Calculated properties

compound, symmetry, case, functional, average DOS within approximately ±0.4 eV of the Fermi level [states/eV per atom], spin polarisation near the Fermi level [%], total spin magnetic moment of the cell [μB], largest atomic spin magnetic moment [μB]
rhombohedral Co3Ga3Ge, #166, "neutral vacant Ge site (Va_Ge), supercell size: 28 atoms", r2SCAN meta-GGA, 0.423, 14.66, 5.241, 0.507